Calculated properties

Compound & Symmetry & Case & Method & Remark & Result \\
\hline
hexagonal WSi2 & P6_222 & substitutional cobalt impurity at the silicon site, sublattice concentration 1/18 & hybrid DFT (HSE06) & doubtful: it includes the strain energy of another functional's geometry & substitutional energy 0.98 eV \\
Cu2GaAlSe4 & I-42m & substitutional tin impurity at the aluminum site, sublattice concentration 1/5 & SevenNet-l3i5 (machine-learned potential) & - & substitutional energy 1.57 eV \\
Cu2NiAsS4 & I-42m & substitutional cobalt impurity at the copper site, sublattice concentration 1/8 & SevenNet-l3i5 (machine-learned potential) & - & substitutional energy -0.15 eV \\
Ba2AgSbO6 & I4/m & neutral vacant oxygen site (5-fold site), supercell of 50 atoms & hybrid DFT (HSE06) & - & mean radial displacement of the defect's first coordination shell (positive outward) 0.077 Å; largest atomic shift in the host crystal 0.432 Å \\
In4AlPAs4 & I-4m2 & (100) surface, 6.3 Å film & DFT (r2SCAN) & - & ionization potential (IP) 5.22 eV \\
IrRh3(111) surface & Pm-3m & d_slab = 6.6 Å & DFT (r2SCAN) & - & average DOS within approximately ±0.2 eV of the Fermi level 1.560 states/eV per atom \\
SnGe3S2Se2 & R3m & neutral Sn-on-Ge antisite (site 2 of 3), 32-atom cell & DFT-PBEsol & - & mean radial displacement of the defect's first coordination shell (positive outward) 0.086 Å; largest atomic shift in the host crystal 0.107 Å \\
L12 NbRh3 & - & - & DFT (LDA) & - & average DOS within approximately ±0.2 eV of the Fermi level 0.577 states/eV per atom; ⟨v_F⟩ 5.193 10⁵ m/s \\
Ti2NiAs(010) surface & P2_1/m & d_slab = 5.4 Å & PBEsol+DMFT & - & theoretical energy gap 0.00 eV \\
Co2Cu4AgAl & Pmm2 & - & DFT-PBEsol & - & average DOS within approximately ±0.4 eV of the Fermi level 0.800 states/eV per atom; maximum atom-resolved spin moment 1.379 μB \\
NbMo3 & P4/mmm & substitutional hafnium impurity at the niobium site, sublattice concentration 1/8 & hybrid DFT (HSE06) & - & substitutional energy 0.49 eV \\
Zr2AuAl2 & C2/m & substitutional cadmium impurity at the gold site, sublattice concentration 1/6 & hybrid DFT (HSE06) & - & substitutional energy 1.35 eV \\